According to rMS-RPBEl, B2 PdAl (+1% uniaxial deformation along [111]) has an atomic volume of 14.4 Å^3/atom.
At the GGA-PBEsol level, Fe5Co4Pt in P4/mmm (+2.4% uniaxial strain along [001]) shows a cell length a of 2.725 Å, a lattice constant c of 15.47 Å, a crystal density of 10.27 g/cm³, a mean nearest-neighbour (NN) spacing of 2.444 Å, a shortest Pt–neighbor distance in the first coordination shell of 2.667 Å and a longest Pt–neighbour distance in the first coordination sphere of 2.725 Å.
At the GGA-PBEsol level, CuAgCdGeSe₂Te₂ in P1 (-2% uniaxial deformation along [010]) (remark: doubtful: the gap is so narrow that the bands may be crossed or inverted) shows a calculated smallest direct gap of 0.084 eV.
According to PET-MAD-S 1.6 (machine-learned potential), Pt3Ga2 in P-3m1 (remark: doubtful: this method may have relaxed the cell to another structure than the given one; without LO-TO splitting) has an ω_max(Γ) of 218 cm⁻¹.
According to HSE, TiNbCu₈ in P4/m has an electronic DOS in a window of about ±0.2 eV centered on the Fermi energy of 0.455 states/eV per atom.
At the r²SCAN level, BaVAsO₆ in P-31c shows an atomic volume of 13.8 Å^3/atom.
At the rev-vdW-DF2 level, NaGaSSe in P3m1 shows a crystal density of 3.487 g/cm³, a mean nearest-neighbour (NN) spacing of 2.617 Å, a cell length a of 3.606 Å and an average nearest-neighbor distance at the 4-coordinate Na site of 2.895 Å.
At the r²SCAN level, Ni9ZnSb2 in P4/mmm shows an atomic volume of 12.0 Å^3/atom.
According to HSEsol, C4H20B4Cl2N2O6 in P-1 (at 2 GPa) has a calculated energy gap of 5.21 eV.
According to r²SCAN, TiSe in Pnma (-1.2% biaxial strain parallel to (001)) has an electronic DOS in a window of about ±0.2 eV centered on the Fermi energy of 0.511 states/eV per atom, a strain-induced change in total energy of 3.519 meV atom⁻¹ and a ⟨σ∥⟩ (tension positive) of -2.482 GPa.
At the GGA-PBEsol level, Fe₃Sn₄ in C2/m (at p = 3 GPa) shows a longest Fe–neighbour distance in the first coordination sphere of 2.781 Å and a volume strain εV of -2.649 %.
At the r²SCANh level, InGaCdO₄ in R3m shows a calculated smallest direct gap of 1.982 eV.